Computed values

r2SCAN run on SnNi in #194 finished: optical reflectivity R at 450 nm = 46 %, optical reflectivity R at 550 nm = 55 %, optical reflectivity R at 633 nm = 55 %, optical reflectivity R at 650 nm = 55 %